- MnLiCs<sub>2</sub>O<sub>4</sub> (space group Cmc2<sub>1</sub>), 300 K: r2SCAN+U cubic-to-harmonic force ratio in percent at classical thermal displacements 20, percent of heat-carrying phonon scattering due to four-phonon processes 16, coherences' conductivity κ<sub>C</sub> as a percentage of total lattice thermal conductivity 16
- K<sub>2</sub>ZnSe<sub>2</sub>O<sub>6</sub> (space group R-3m), 300 K: r2SCAN meta-GGA cubic-to-harmonic force ratio in percent at classical thermal displacements 17, percent of heat-carrying phonon scattering due to four-phonon processes 25, coherences' conductivity κ<sub>C</sub> as a percentage of total lattice thermal conductivity 23
- Mg<sub>2</sub>Na<sub>3</sub>P<sub>5</sub>O<sub>16</sub> (space group P2/c), 300 K: r2SCAN meta-GGA cubic-to-harmonic force ratio in percent at classical thermal displacements 14, percent of heat-carrying phonon scattering due to four-phonon processes 20, coherences' conductivity κ<sub>C</sub> as a percentage of total lattice thermal conductivity 36
- coesite (SiO<sub>2</sub>), 600 K: r2SCAN meta-GGA cubic-to-harmonic force ratio in percent at classical thermal displacements 18, percent of heat-carrying phonon scattering due to four-phonon processes 26, coherences' conductivity κ<sub>C</sub> as a percentage of total lattice thermal conductivity 23
- ZrPtGe (space group F-43m), at 600 K: r2SCAN meta-GGA cubic-to-harmonic force ratio in percent at classical thermal displacements 18, percent of heat-carrying phonon scattering due to four-phonon processes 7, coherences' conductivity κ<sub>C</sub> as a percentage of total lattice thermal conductivity 1
- Cr<sub>4</sub>FeAgSe<sub>8</sub> (space group F-43m), 300 K: r2SCAN meta-GGA cubic-to-harmonic force ratio in percent at classical thermal displacements 18, percent of heat-carrying phonon scattering due to four-phonon processes 7, coherences' conductivity κ<sub>C</sub> as a percentage of total lattice thermal conductivity 3
- Y<sub>2</sub>GeO<sub>7</sub>C (space group P-1), 300 K: r2SCAN meta-GGA cubic-to-harmonic force ratio in percent at classical thermal displacements 13, percent of heat-carrying phonon scattering due to four-phonon processes 9, coherences' conductivity κ<sub>C</sub> as a percentage of total lattice thermal conductivity 12
- GaZnAgTe<sub>3</sub> (space group Cm), 300 K: r2SCAN+rVV10 cubic-to-harmonic force ratio in percent at classical thermal displacements 22, percent of heat-carrying phonon scattering due to four-phonon processes 26, coherences' conductivity κ<sub>C</sub> as a percentage of total lattice thermal conductivity 2